First-principles data

Al4Ni3O12Y in Im-3, cubic by PBE+U => energy of formation -2.6 eV per atom
GaZn in P4/mmm, tetragonal by PET-MAD-S 1.6 (machine-learned potential) => energy of formation 0.1 eV per atom
OSeTeY2 in R3m, rhombohedral by r2SCAN+rVV10 (remark: doubtful: it includes the strain energy of another functional's geometry) => energy of formation -2.5 eV per atom
Ag5NI2 in R-3m by PET-OMat-S (machine-learned potential) => energy of formation 0.3 eV per atom
O9Pb3Ti2Zr in Pm, monoclinic by RPBE (remark: doubtful: it includes the strain energy of another functional's geometry) => energy of formation -2.2 eV per atom
AgCl5Li4 in R-3m, rhombohedral by r2SCAN+D3(BJ) (remark: doubtful: it includes the strain energy of another functional's geometry) => energy of formation -1.8 eV per atom
TlKMnF4 in I4mm by DFT (PBEsol) => energy of formation -2.2 eV per atom
O6Sr2TiZr in Amm2, orthorhombic by MACE-MPA-0+D3(BJ) (machine-learned potential) => energy of formation -3.4 eV per atom
MoNbSi6V in P2, monoclinic by PET-MAD-S 1.6 (machine-learned potential) => energy of formation -0.5 eV per atom
O9SeW2 in P4/mmm, tetragonal by TPSS (remark: doubtful: it includes the strain energy of another functional's geometry) => energy of formation -1.3 eV per atom
Mo2SSe2Te in P3m1, trigonal by r2SCAN+D3(BJ) => energy of formation -0.7 eV per atom
MgO2Sn in P4/nmm, tetragonal by rev-vdW-DF2 => energy of formation -2.0 eV per atom
L12 Fe3Pd in Pm-3m, cubic by DFT (PBE) => energy of formation 0.1 eV per atom
CuAu-ordered GaSb0.5As0.5 in P-4m2, tetragonal by DFT (PBEsol) => energy of formation -0.2 eV per atom
MgCdZn2O4 in Pmm2 by MACE-MPA-0 (machine-learned potential) => energy of formation -1.7 eV per atom
Cl8Hf3Na2 in R-3m, rhombohedral by SevenNet-0 (machine-learned potential) => energy of formation -1.5 eV per atom
ordered Cs0.5K0.5H in R-3m, rhombohedral by revTPSS (remark: doubtful: it includes the strain energy of another functional's geometry) => energy of formation -0.2 eV per atom
Co3Pd3Sn2 in R-3m, rhombohedral by DFT (PBEsol) (remark: doubtful: it includes the strain energy of another functional's geometry) => energy of formation -0.1 eV per atom
BaGa2HfO6 in I-42m, tetragonal by DFT (PBEsol) => energy of formation -2.4 eV per atom
AlGaInN3 in Cm, monoclinic by DFT (PBE) => energy of formation -0.5 eV per atom
CoF6InK in Imma, orthorhombic by PBE+U => energy of formation -2.7 eV per atom
AlAuCuLi in F-43m, cubic by PET-OMat-S (machine-learned potential) => energy of formation -0.3 eV per atom
MoPtS4, 2D sheet by PET-OMAD-S (machine-learned potential) => energy of formation -0.3 eV per atom
ZrTa3C4 in C2/m by PET-OMat-S (machine-learned potential) => energy of formation -0.7 eV per atom
Au2Zn in Fd-3m, cubic by PET-MAD-S 1.6 (machine-learned potential) => energy of formation 0.1 eV per atom
ordered W0.5Mo0.5Te2 in P-6m2, hexagonal by DFT (r2SCAN) (remark: doubtful: it includes the strain energy of another functional's geometry) => energy of formation -0.2 eV per atom
BaAl2ZrO6 in I-42m by SevenNet-0 (machine-learned potential) => energy of formation -2.9 eV per atom
PtSi4Ti in Amm2, orthorhombic by DFT (PBEsol) => energy of formation -0.3 eV per atom
Pb5SSe4 in I4/mmm by DFT (PBE) => energy of formation -0.6 eV per atom
In2O3 in Pnma, orthorhombic by DFT (PBE) (remark: doubtful: it includes the strain energy of another functional's geometry) => energy of formation -1.3 eV per atom [expt.: In2O3 (Ia-3): formation enthalpy = -930.9 kJ/mol (298 K)]
Hf3O8Sn in C2/m, monoclinic by DFT (PBE) => energy of formation -3.1 eV per atom
Al2Hf2O7 in C2/m, monoclinic by vdW-DF-C09 => energy of formation -3.2 eV per atom